DFT results

## intermetallic Pd7InSn2 (I4/mmm)
r2SCAN meta-GGA results
average interband dielectric loss factor ε″ over the 800–2500 nm band: 30

## intermetallic Pd6Ag2Sn (C2/m)
r2SCAN meta-GGA results
average interband dielectric loss factor ε″ over the 800–2500 nm band: 37

## UPt3 (P63/mmc)
r2SCAN meta-GGA results
average interband dielectric loss factor ε″ over the 800–2500 nm band: 27

## intermetallic SrIrAl4 (Pmma)
r2SCAN meta-GGA results
average interband dielectric loss factor ε″ over the 800–2500 nm band: 12

## MgV2Ir3 (P4/mmm)
r2SCAN meta-GGA results
average interband dielectric loss factor ε″ over the 800–2500 nm band: 42

## intermetallic Sr2In3Al (Cm)
r2SCAN meta-GGA results
average interband dielectric loss factor ε″ over the 800–2500 nm band: 27

## Pt4Cu5Ag (Pmmm)
r2SCAN meta-GGA results
average interband dielectric loss factor ε″ over the 800–2500 nm band: 31

## Ag4SiTe5 (I4)
r2SCAN+rVV10 results
average interband dielectric loss factor ε″ over the 800–2500 nm band: 33

## Sc2ZrRh5B2 (P4/mbm)
r2SCAN meta-GGA results
average interband dielectric loss factor ε″ over the 800–2500 nm band: 35

## Hf3PdAu2Al3 (P-62m)
r2SCAN meta-GGA results
average interband dielectric loss factor ε″ over the 800–2500 nm band: 31

## NbNiIrGa (I-4m2)
r2SCAN meta-GGA results
average interband dielectric loss factor ε″ over the 800–2500 nm band: 29

## Ba2Al2Ge3 (barium aluminum germanide) (C2/m)
r2SCAN meta-GGA results
average interband dielectric loss factor ε″ over the 800–2500 nm band: 9.7